Calculated properties

With GGA-PBEsol, we obtain for GaAlSTe2 (Cc, monoclinic) a directionally averaged hole effective mass (harmonic mean) of 0.419 mₑ, a Voigt–Reuss–Hill shear modulus of 17.01 GPa, a VRH Young's modulus of 41.63 GPa, a maximum zone-centre vibrational frequency of the computational cell of 453.4 cm^-1, a Hill-averaged Poisson ratio of 0.224 and a polycrystalline longitudinal sound velocity of 3.251 km/s.
Calculations on ordered K1.75Na0.25Se (P-43m, cubic) with GGA-PBEsol (remark: doubtful) yield a directionally averaged hole effective mass (harmonic mean) of 2.958 mₑ.
With r2SCAN meta-GGA, we obtain for Cs3RbAuI2Cl (Pm, monoclinic) (remark: doubtful) a directionally averaged hole effective mass (harmonic mean) of 1.661 mₑ.
With r2SCAN meta-GGA, we obtain for CdGaAsS (R3m) a directionally averaged hole effective mass (harmonic mean) of 0.150 mₑ.
Calculations on SnZn3Se2Te2 (Amm2, orthorhombic) with GGA-PBEsol yield a directionally averaged hole effective mass (harmonic mean) of 0.407 mₑ, a Voigt–Reuss–Hill shear modulus of 20.04 GPa, a VRH Young's modulus of 52.56 GPa, a Hill-averaged Poisson ratio of 0.311 and a polycrystalline longitudinal sound velocity of 3.592 km/s.
Calculations on ScAlTa2O8 (P2/m) with r2SCAN meta-GGA yield a directionally averaged hole effective mass (harmonic mean) of 1.862 mₑ.
With TASK, we obtain for LiIrS2 (P-3m1, trigonal) a directionally averaged hole effective mass (harmonic mean) of 0.733 mₑ.
With r2SCAN-L, we obtain for Zr4Fe2Pd2Bi3Sb (C2, monoclinic) a directionally averaged hole effective mass (harmonic mean) of 1.292 mₑ.
With GGA-PBEsol, we obtain for Zn2SnSiSb3P (P1, triclinic) (remark: doubtful: the gap is so narrow that the bands may be inverted) a directionally averaged hole effective mass (harmonic mean) of 0.092 mₑ.
Calculations on SrPb2O2I2 (C2/m, monoclinic) with vdW-DF-cx (remark: doubtful) yield a directionally averaged hole effective mass (harmonic mean) of 1.305 mₑ.
Calculations on TiPb2O6 (P-31m, trigonal) with r2SCAN meta-GGA yield a directionally averaged hole effective mass (harmonic mean) of 0.850 mₑ.
Calculations on TlInTi2O7 (C2, monoclinic) with N12 yield a directionally averaged hole effective mass (harmonic mean) of 1.376 mₑ.